Q: What does r2SCAN give for Na3Au2 (R-3c)?
A: The crystal density is 6.64 g/cm3, the ΔE vs. competing phases is 5 meV atom⁻¹, the atomisation energy per atom is 2.34 eV/atom and the density of states at the Fermi energy is 0.27 per eV per atom.

Q: What does r2SCAN give for a LiSc2Ni2CuSn2(0001) slab (R3m, No. 160) (nonmagnetic calculation)?
A: The surface energy γ is 1.23 J m-2.

Q: What does PBEsol give for the strontium oxide Sr9O7 (R-3m, No. 166)?
A: The crystal density is 4.63 g/cm3, the ΔE vs. competing phases is 54 meV atom⁻¹ and the density of states at the Fermi energy is 0.21 per eV per atom.

Q: What does r2SCAN give for Na2As (I4/mcm)?
A: The optical transmission window width above the lowest-energy plasmon is 0.54 eV, the hyperbolic window width ΔE is 2.54 eV, the chroma √(a*² + b*²) is 3, the CIELAB lightness is 75, the colour coordinate a* is -1 and the CIELAB b* is 3.

Task: estimate the r2SCAN result for Cu2ZnSiTeS3 (Cm).
Answer: bulk elastic modulus 76 GPa

Q: What does HSE06 give for stannite-type Cu2HgSiTe4?
A: The calculated energy band gap is 0.85 eV.

Q: What does PBEsol give for the strontium nickel hydride Sr16Ni13H48 (Fm-3m, No. 225)?
A: The net spin moment is 0.00 μB per atom.

Task: estimate the r2SCAN result for Sc3SeS2 (Fddd, No. 70).
Answer: net spin moment 0.00 μB per atom

Task: estimate the r2SCAN result for the calcium tungsten oxide CaW6O12 (R-3, No. 148).
Answer: calculated energy band gap 1.63 eV

Task: estimate the r2SCAN result for the Er-Pt-Ga compound ErPtGa5 (P4/mmm, No. 123).
Answer: Allen-Dynes logarithmic average frequency ω_ln calculated with the r2SCAN functional 11.2 meV, intrinsic London penetration depth calculated with r²SCAN 40 nm, intrinsic coherence length ξ_0 from r²SCAN 435 nm, relative spread of the superconducting gap Δ_k across the Fermi surface in r2SCAN 29 %, r2SCAN-calculated λ × mean-squared phonon energy 110 meV² and depairing critical current density in the clean limit 14 MA/cm²

Task: estimate the r2SCAN result for half-Heusler ZrNiSn (F-43m).
Answer: formation enthalpy -0.75 eV/atom

Q: What does r2SCAN give for ZrAl3C3 (P63/mmc)?
A: The bulk elastic modulus is 193 GPa.

Task: estimate the r2SCAN+U result for wolframite-type MgWO4 (P2/c, No. 13).
Answer: formation enthalpy -2.60 eV/atom
In the lab, it shows a formation enthalpy of -1533.9 kJ/mol (monoclinic, 298 K).

Q: What does r2SCAN+rVV10 give for Cs2SnSiTe4 (P21/c)?
A: The cell volume per atom is 39.8 Å³ per atom.

Q: What does r2SCAN give for Li3Pd4Be16Al (P-43m)?
A: The net spin moment is 0.00 μB per atom.

Q: What does HSE06 give for full-Heusler Ru2TaGa?
A: The calculated direct gap E_g^dir is 0.76 eV.

Q: What does r2SCAN give for the (3-1-21) surface plane of scandium aluminum selenide ScAl3Se6 (P-31c, No. 163)?
A: The surface energy γ is 0.36 J m-2.

Q: What does PBEsol, with HSE06's band energies give for the rubidium tin sulfide Rb2Sn2S3 (I2_13, No. 199)?
A: The momentum relaxation time τ_m for holes is 19 fs, the full-matrix-element hole mobility along the axis where it is largest is 68 cm² V⁻¹ s⁻¹, the magnitude of the Seebeck coefficient at a hole concentration of 10¹⁸ cm⁻³ in that model is 350 μV K⁻¹, the m*_DOS,h (HSE06 bands) is 0.45 m_0, the n-type weighted mobility μ_n(m_d*/m_0)^(3/2) is 32 cm² V⁻¹ s⁻¹ and the p-type weighted mobility μ_p(m_d*/m_0)^(3/2) is 21 cm² V⁻¹ s⁻¹.

Task: estimate the phonons alone in PBEsol, at 300 K result for the Nb-Tc-Ga compound Nb3Tc4Ga2 (I4/mmm, No. 139).
Answer: electron λ_mfp(300 K) 13.1 nm

Task: estimate the r2SCAN+U result for the neodymium manganese oxide Nd2Mn2O7 (P2_1, No. 4) (remark: 4f moments left out; the magnetic order is undecided).
Answer: net spin moment 0.55 μB per atom

Q: What does HSEsol give for CsCN3 (P-1, No. 2)?
A: The calculated direct gap E_g^dir is 4.98 eV, the calculated energy gap including spin-orbit interaction is 4.98 eV, the crystal density is 3.27 g/cm3 and the ΔE vs. competing phases is 38 meV atom⁻¹.

Task: estimate the r2SCAN result for willemite-II Si3N4.
Answer: crystal density 3.48 g/cm3, ΔE vs. competing phases 100 meV atom⁻¹ and atomisation energy per atom 5.92 eV/atom
As measured, Si3N4 (α, P31c) has a cohesive energy of 3993.2 kJ/mol, or 5.9124 eV per atom. As measured, Si3N4 (β, P63/m) has a density of 3170 kg/m³.

Q: What does r2SCAN+rVV10 give for SrThAsP (F-43m, No. 216) (temperature: 300, grain: 50)?
A: The κ_L along the highest-κ direction at 300 K (r2SCAN, BTE) is 6.36 W/m-K, the κ_L (avg., isotopically pure, 300 K, r2SCAN-BTE) is 6.37 W/m-K, the four-phonon contribution to the total scattering rate of heat-carrying phonons at 300 K (BTE, r2SCAN) is 3.3 %, the Λ at κ_cum/κ_L = 0.5 (r2SCAN phonon BTE, 300 K) is 121.9 nm, the phononic thermal conductivity κ_ph parallel to the crystallographic a axis at 300 K from the BTE at the r2SCAN level is 6.36 W/m-K and the r2SCAN lattice thermal conductivity κ_L in the b direction at 300 K from the phonon Boltzmann equation is 6.36 W/m-K.

Q: What does r2SCAN+rVV10 give for the aluminum molybdenum nitride Al2Mo3N6 (P6_3/mcm, No. 193)?
A: The shear modulus is 209 GPa and the Young's modulus is 505 GPa.